tetragonal TlS (space group I4/mcm, No. 140) by HSEsol -> calculated E_g^dir 1.489 eV; vs experiment: TlS (α-NaFeO2 type, R-3m): optical gap 1.0 eV (normal conditions, approximate, optical absorption)
InGaSb2 (space group Cm) by AM05 -> heat of formation 0.0 eV/atom
FeVO3 (space group R3c), -3% biaxial strain in the (0001) plane by r2SCAN -> magnetic moment per atom 1.1 μ_B/atom; vs experiment: unstrained FeVO3 (phase not stated): saturation moment per atom 0.03 μB (4.2 K, at 11 kG, weak net moment, vibrating coil magnetometer)
In2AlP2Sb (space group I-4m2), +1.5% biaxial strain in the (001) plane, other dimensions held by PBE -> mean nearest-neighbour distance 2.582 Å, shortest Al–neighbor distance in the first coordination shell 2.477 Å, first-shell Al bond distance (max.) 2.477 Å